DFT results

compound	functional	remark	result
β-Al₀.₅In₀.₂₅Ga₁.₂₅O₃/β-AlGaO₃, pseudomorphic on β-Ga₂O₃(2̄01)	a dielectric-dependent hybrid + SOC	this method failed a lab check: barrier for holes	hole barrier from the first layer into the second layer 0.349 eV
β-Ga2O3/β-Al0.25Ga1.75O3 on β-Al0.25Ga1.75O3(−201)	a dielectric-dependent hybrid + SOC	this method failed a lab check: barrier for holes	hole barrier from the first layer into the second layer -0.00447 eV
NaTaO₃/AgTaO₃, pseudomorphic on CaTiO₃(001)	a dielectric-dependent hybrid + SOC	-	hole barrier from the first layer into the second layer -1.24 eV; calculated bandgap of the first layer 4.49 eV; calculated bandgap of the second layer 2.93 eV
SrTiO₃/NaSbO₃, pseudomorphic on CaTiO₃(001)	a dielectric-dependent hybrid + SOC	-	hole barrier from the first layer into the second layer 1.20 eV; calculated bandgap of the first layer 3.65 eV; calculated bandgap of the second layer 3.93 eV
Ga₀.₃₇₅Al₀.₆₂₅N/GaN, pseudomorphic on Al₀.₃₁₂₅Ga₀.₆₈₇₅N(101̄0)	HSE06 + SOC	this method failed a lab check: barrier for holes	hole barrier from the first layer into the second layer -0.537 eV
PbGe₀.₇₅Hf₀.₂₅O₃/NaSbO₃, pseudomorphic on LSAT(001)	a dielectric-dependent hybrid + SOC	-	hole barrier from the first layer into the second layer 1.70 eV; calculated bandgap of the first layer 3.13 eV; calculated bandgap of the second layer 3.63 eV
InP/Cd0.625Mg0.375S on InP(110)	HSE06 + SOC	-	hole barrier from the first layer into the second layer 1.22 eV; calculated bandgap of the first layer 1.38 eV; calculated bandgap of the second layer 2.69 eV
β-Ga₁.₇₅In₀.₂₅O₃/β-AlGaO₃, pseudomorphic on β-Al₀.₅Ga₁.₅O₃(010)	a dielectric-dependent hybrid + SOC	this method failed a lab check: barrier for holes	hole barrier from the first layer into the second layer -0.0184 eV